PET-OMat-S+D3(BJ) (machine-learned potential) gives the (11-20) surface of CsLaTe2 in R-3m (9.4 Å film) a specific surface energy of 0.50 J m-2. PET-MAD-S 1.6 (machine-learned potential) gives the (001) surface of YRu4P2 in P42/mnm (5.6 Å film) a specific surface energy of 2.38 J m-2. TPSS predicts that the (100) surface of Pb2CdS3 in Immm (4.0 Å film) (remark: doubtful: it includes the strain energy of another functional's geometry) has a specific surface energy of 0.21 J m-2. DFT-r2SCAN predicts that a (110)-oriented Ta$_8$Co surface in I4/mmm (6.8 Å film) has a specific surface energy of 2.76 J m-2. TM gives the (100) surface of CaCuP2 in Cmcm (10.2 Å film) (remark: doubtful: it includes the strain energy of another functional's geometry) a specific surface energy of 1.06 J m-2. PBEsol+U predicts that a (100)-oriented BeZn$_4$S$_5$ surface in I$\bar{4}$m2 (3.7 Å film) (remark: doubtful: it includes the strain energy of another functional's geometry) has a specific surface energy of 0.47 J m-2. MS0 gives a (10$\bar{1}$0)-oriented BaSr surface in P$\bar{3}$m1 (3.7 Å film) (remark: doubtful: it includes the strain energy of another functional's geometry) a specific surface energy of 0.36 J m-2. DFT-r2SCAN predicts that a (101)-oriented Ag$_3$Cu$_7$ surface in P4/mmm (11.2 Å film) has a specific surface energy of 1.47 J m-2. DFT (LDA) predicts that a (11$\bar{2}$0)-oriented BaSbAs surface in P3m1 (12.0 Å film) (remark: doubtful: it includes the strain energy of another functional's geometry) has a specific surface energy of 0.42 J m-2. DFT (LDA) gives a (100)-oriented MgAg$_2$GeS$_4$ surface in I$\bar{4}$ (14.1 Å film) (remark: doubtful: it includes the strain energy of another functional's geometry) a specific surface energy of 0.69 J m-2. DFT-r2SCAN gives a (100)-oriented BaMgCuAs$_2$ surface in I$\bar{4}$m2 (4.2 Å film) a specific surface energy of 0.66 J m-2. rev-vdW-DF2 predicts that a (11$\bar{2}$0)-oriented SrCa$_8$Pd$_6$ surface in R$\bar{3}$ (8.6 Å film) (remark: doubtful: it includes the strain energy of another functional's geometry) has a specific surface energy of 0.83 J m-2. DFT-r2SCAN predicts that the (110) surface of Fe2CoGe in F-43m (8.0 Å film) has a specific surface energy of 1.85 J m-2. DFT-HSE06 predicts that a (110)-oriented Ta$_5$Mo surface in P4/mmm (4.6 Å film) (remark: doubtful: it includes the strain energy of another functional's geometry) has a specific surface energy of 2.75 J m-2. vdW-DF2 gives a (110)-oriented MoPt$_5$Cu$_4$ surface in P4/mmm (7.8 Å film) (remark: doubtful: it includes the strain energy of another functional's geometry) a specific surface energy of 1.30 J m-2. DFT-r2SCAN predicts that the (100) surface of Pd7Cu5 in C2/m (10.8 Å film) has a specific surface energy of 1.79 J m-2. optPBE-vdW predicts that the (11-20) surface of BaPdP in P-6m2 (10.4 Å film) (remark: doubtful: it includes the strain energy of another functional's geometry) has a specific surface energy of 0.90 J m-2. DFT-HSE06 predicts that a (11$\bar{2}$0)-oriented InGa$_3$PAs$_3$ surface in R3m (4.0 Å film) has a specific surface energy of 0.48 J m-2. WC gives a (110)-oriented Mg$_3$AuZn$_2$ surface in P4/mmm (4.7 Å film) (remark: doubtful: it includes the strain energy of another functional's geometry) a specific surface energy of 1.01 J m-2. DFT-PBEsol gives a (100)-oriented BaMgZnGa$_2$ surface in I$\bar{4}$m2 (6.8 Å film) a specific surface energy of 0.88 J m-2. DFT-r2SCAN predicts that the (110) surface plane of niobium nitride (NbN) in I4$_1$md (5.1 Å film) has a specific surface energy of 2.95 J m-2. DFT-HSE06 gives the (110) surface of Ru2PtCuAl2 in P4/mmm (4.3 Å film) (remark: doubtful: it includes the strain energy of another functional's geometry) a specific surface energy of 1.83 J m-2. TM predicts that a (001)-oriented CoS$_2$Cl$_2$ surface in C2/m (7.0 Å film) (remark: doubtful: it includes the strain energy of another functional's geometry) has a specific surface energy of 0.45 J m-2. MACE-MPA-0 (machine-learned potential) predicts that a (11$\bar{2}$0)-oriented BaCa$_2$Mg$_2$In$_2$ surface in R$\bar{3}$m (7.6 Å film) has a specific surface energy of 0.54 J m-2. EAM (force field) predicts that a (100)-oriented Co$_7$Cu surface in Imm2 (3.7 Å film) has a specific surface energy of 2.24 J m-2. DFT-PBEsol gives a (001)-oriented IrBiP surface in P2$_1$/c (8.8 Å film) a specific surface energy of 1.23 J m-2. DFT-HSE06 gives a (11$\bar{2}$0)-oriented Na$_2$SrO$_2$ surface in P$\bar{3}$m1 (5.6 Å film) a specific surface energy of 0.94 J m-2. PET-OMAD-S (machine-learned potential) gives a (110)-oriented Hf$_4$NbC$_2$N$_3$ surface in I4mm (9.0 Å film) a specific surface energy of 1.53 J m-2. DFT-r2SCAN predicts that a (010)-oriented Y$_6$C$_2$PS$_3$ surface in C2/m (5.6 Å film) has a specific surface energy of 1.98 J m-2. DFT-HSE06 predicts that the (001) surface of IrPt in I41/amd (7.8 Å film) (remark: doubtful: it includes the strain energy of another functional's geometry) has a specific surface energy of 2.71 J m-2. DFT-PBEsol predicts that a (010)-oriented CaP$_4$ surface in P2$_1$/c (5.2 Å film) has a specific surface energy of 0.72 J m-2. DFT-HSE06 gives the (100) surface of PtNi3 in I4/mmm (7.2 Å film) (remark: doubtful: it includes the strain energy of another functional's geometry) a specific surface energy of 1.52 J m-2.